First-principles data

We ran r2SCAN+rVV10 on the etch step (*Ge)(*Si)GeCl2 + H(g) → (*Ge)GeHCl2 + *Si• (H• breaking the Ge-Si back bond, from the Ge side; once the site has reacted with 1 Cl2) on (100) surface of Si₀.₅Ge₀.₅ in the 2×1 reconstruction with one Cl at each end of every dimer (at a site with one Ge that starts bonded to Cl at 2.18, Cl at 2.27, Si at 2.44 and Ge at 2.52 Å, whose 2.44 Å bond breaks, 1.22 nm² cell) (remark: includes the strain of a crowded layer; one random arrangement of the alloy) and found that its Ge-H distance at the transition state (a bond that the reaction forms) is 2.81 Å and its Ge-Si distance at the transition state (a bond that the reaction breaks) is 2.45 Å.
We ran r2SCAN+rVV10 on the reaction GeH4 → GeH3* + H* (dissociative adsorption) on clean Al(111) (lateral cell area of 1.10 nm²) and found that its Ge-H distance at the transition state (a bond that the reaction breaks) is 1.83 Å and its lower bound on the transition state's imaginary frequency is 683 cm-1.